{"formula": "AuThNTe", "sg": "#129", "xc": "r2SCAN+rVV10", "formation energy with respect to competing phases [meV per atom]": 98}
{"formula": "BaBr2·2H2O", "sg": "#129", "xc": "r2SCAN", "formation energy with respect to competing phases [meV per atom]": 35}
{"formula": "tribasic sodium phosphate", "sg": "#161", "xc": "r2SCAN", "formation energy with respect to competing phases [meV per atom]": 29}
{"formula": "NaReN2", "sg": "#160", "xc": "r2SCAN", "formation energy with respect to competing phases [meV per atom]": 10}
{"formula": "LaYCu4", "sg": "P6/mmm", "xc": "r2SCAN", "formation energy with respect to competing phases [meV per atom]": 4}
{"formula": "Ca3Pb2Bi2O12", "sg": "#148", "xc": "r2SCAN+rVV10", "formation energy with respect to competing phases [meV per atom]": 18}
{"formula": "NaNbB2O6", "sg": "P21", "xc": "r2SCAN", "formation energy with respect to competing phases [meV per atom]": 30}
{"formula": "KAgCa2Cl6", "sg": "Cmcm", "xc": "r2SCAN+rVV10", "formation energy with respect to competing phases [meV per atom]": 32}
{"formula": "Na4BaO3", "sg": "C2/m", "xc": "r2SCAN", "formation energy with respect to competing phases [meV per atom]": 50}
{"formula": "Pt2InSn2", "sg": "#194", "xc": "r2SCAN", "formation energy with respect to competing phases [meV per atom]": 28}
{"formula": "lead(II) selenide", "sg": "#63", "xc": "r2SCAN+rVV10", "formation energy with respect to competing phases [meV per atom]": 35}
{"formula": "HoPdCu4", "sg": "#65", "xc": "r2SCAN", "formation energy with respect to competing phases [meV per atom]": 32, "total density of states (TDOS) at EF [per eV per atom]": 0.43}
{"formula": "BiICl2", "sg": "#12", "xc": "vdW-DF3-opt2", "formation energy with respect to competing phases [meV per atom]": 10}
{"formula": "caesium niobate", "sg": "#2", "xc": "r2SCAN+rVV10", "formation energy with respect to competing phases [meV per atom]": 14}
{"formula": "ThRuSn", "sg": "#62", "xc": "r2SCAN", "formation energy with respect to competing phases [meV per atom]": 90, "total density of states (TDOS) at EF [per eV per atom]": 0.35}
{"formula": "strontium pyrotantalate", "sg": "#74", "xc": "r2SCAN", "formation energy with respect to competing phases [meV per atom]": 19}
{"formula": "Nb3NiSi3", "sg": "#71", "xc": "r2SCAN", "formation energy with respect to competing phases [meV per atom]": 35, "total density of states (TDOS) at EF [per eV per atom]": 0.19}
{"formula": "CoNi2Cu2", "sg": "#166", "xc": "r2SCAN", "formation energy with respect to competing phases [meV per atom]": 30, "total density of states (TDOS) at EF [per eV per atom]": 0.76}
{"formula": "Li2PbZnO4", "sg": "I-4", "xc": "r2SCAN+rVV10", "formation energy with respect to competing phases [meV per atom]": 43}
{"formula": "Ba5W2O11", "sg": "C2/m", "xc": "r2SCAN+rVV10", "formation energy with respect to competing phases [meV per atom]": 23}
{"formula": "InSnF3", "sg": "#129", "xc": "optB86b-vdW", "formation energy with respect to competing phases [meV per atom]": 41}
{"formula": "ThPd3", "sg": "#194", "xc": "r2SCAN", "formation energy with respect to competing phases [meV per atom]": 9, "total density of states (TDOS) at EF [per eV per atom]": 0.30}
{"formula": "ThAgAu2", "sg": "#59", "xc": "r2SCAN", "formation energy with respect to competing phases [meV per atom]": 19, "total density of states (TDOS) at EF [per eV per atom]": 0.57}
{"formula": "SrSiAs2", "sg": "I-42d", "xc": "r2SCAN", "formation energy with respect to competing phases [meV per atom]": 31}